{"compound": "2H-WS2:F (P63/mmc, [F] = 3.7×10²⁰ cm⁻³, 1% of S sites)", "system": "bulk layered crystal, periodic neutral dopants, undoped r2SCAN+rVV10 lattice, site symmetry m, no SOC", "method": "LAK on r2SCAN+rVV10 geometries", "remark": "not checked against measurements; another form is close in energy, and other methods may prefer it", "host-core-aligned shift of the valence band maximum (VBM) with doping [eV]": -0.005, "unfolded weight at the valence band edge Ev [%]": 98, "projection of the VBM state onto F [%]": 0.2, "Ev(minority spin) − Ev(majority spin) [eV]": 0.010, "ΔE_CBM (doped minus undoped, host cores aligned) [eV]": -0.020, "retained spectral weight at the conduction band minimum (CBM) [%]": 57}
{"compound": "N dangling bond (two Si back-bonds) with Se at the N site, near the polar-face Si3N4/Al0.25Ga0.75N interface", "system": "interface 1, a-Si3N4 on the metal face of Al0.25Ga0.75N(0001), 3.3 Å into the Si3N4", "method": "hybrid DFT (HSE06)", "remark": "one site in one model", "net spin moment of the cell at charge -2 [μB]": 0.00, "nearest-neighbor distance of the Se atom, to Si, charge state -2 [Å]": 2.344, "IAO atomic charge of Se for the defect in charge state -2 [e]": -0.75}
{"compound": "N on O's site with added H near the interface of amorphous SiO2 on amorphous InGaZnO4 (model 2)", "system": "6.4 Å from interface 1 on the amorphous InGaZnO4 side", "method": "hybrid DFT (HSE06)", "remark": "one site in one model", "net spin moment of the cell at charge +2 [μB]": 0.00}
{"compound": "gas-phase protonolysis Ti(CH3CH(CH3)O)4 + HI → Ti(CH3CH(CH3)O)3I + CH3CH(CH3)OH", "method": "r2SCAN-D4//ωB97X-D3(BJ)", "remark": "the same calculation in ωB97M-V missed its lab check on activation energies; the saddle lies below the separated products", "enthalpy of activation at 298 K (singlet pathway, from separated reactants) [kJ/mol]": -37.1}
{"compound": "CoSi2", "space_group": "Fm-3m", "system": "Sb_Si", "method": "DFT (r2SCAN)", "Bader charge on Sb [e]": 0.32, "atomic magnetic moment of antimony [μB]": 0, "minimum Sb-Co distance [Å]": 2.40, "minimum Sb-Si distance [Å]": 2.75}
{"compound": "C", "space_group": "Fd-3m", "system": "Pt on C's site, charge +1, spin 1/2, about C3v symmetry, nucleus: C with 3 C at 1.49 to 1.52 Å and 1 Pt at 1.86 Å, 3.12 Å from the atom with the most spin, mean of 3 alike", "method": "hybrid DFT (HSE06)", "smallest-magnitude principal value of the ¹³C hyperfine tensor [MHz]": -1.71, "intermediate-magnitude principal value of the ¹³C hyperfine tensor [MHz]": -2.42, "principal ¹³C hyperfine coupling constant of largest magnitude [MHz]": 10.6, "core spin-polarisation contribution to the ¹³C Fermi contact term [MHz]": -4.11}
{"compound": "Be atom inserted into amorphous TaC", "system": "largest interstitial voids as initial sites, relaxed, arithmetic mean over sites", "method": "RPBE on r2SCAN geometries", "remark": "the same calculation in r2SCAN missed its lab check; a learned potential made the glass; the glass settled further at some sites; single hops understate the barrier to diffusion", "smallest single-jump activation barrier [eV]": 0.87, "transition-state solution energy for the easiest hop, relative to bulk beryllium [eV]": 0.37}
{"compound": "amorphous HfO2 with 6.7 F per nm²", "system": "surface Hf atom (bonded to 5 O and F, and to Cl of the adsorbate; 3.2 Å below the adsorbate-free surface's top heavy atom) beside reacted HCl (split into Cl (on Hf) and H (on O)), coverage 0.84 per nm²", "method": "PBEsol ΔSCF on r2SCAN+rVV10 geometries", "remark": "its lab check passed, but had no case like this; one small patch, and a learned potential made the glass; the surface is metastable, as it has a lower form; its calibration, in a metal, may not carry over; other products may be lower; less sure for a transition metal in a compound", "EB(Hf 4f7/2) (adsorbate-free surface E_vac = 0, calibrated to one experimental line) [eV]": 22.01}